abstraction reaction SiH4 + H → SiH3 + H2 in the gas phase by CCSD(T)//ωB97X-D3(BJ) (remark: the same calculation in ωB97M-V missed its lab check on activation energies) → doublet TS enthalpy relative to isolated reactants (T = 298 K) 15.7 kJ/mol
gas-phase reaction Al(C2H5)2(dmap) → AlH(C2H5)(dmap) + C2H4, dmap: 1-dimethylamino-2-propoxide by rev-vdW-DF2//PBE0-D3(BJ) (remark: the same calculation in ωB97M-V missed its lab check on main-group barriers) → single-step activation enthalpy at 298 K 178.8 kJ/mol